Calculated properties

Task: estimate the PBEsol+D3 result for ordered GaTe0.5Se0.5 [P-3m1] (P-3m1 chemical order, 17% hetero-pairs) (remark: doubtful: it includes the strain energy of another functional's geometry).
Answer: energy relative to the ordered P63mc structure 4.920 meV atom⁻¹

Q: What does PET-OMat-S (machine-learned potential) give for antimony selenide bromide [P3m1] (P3m1 chemical order, 12% hetero-pairs) (remark: doubtful: it includes the strain energy of another functional's geometry)?
A: The energy relative to the ordered P63mc structure is 147.9 meV atom⁻¹.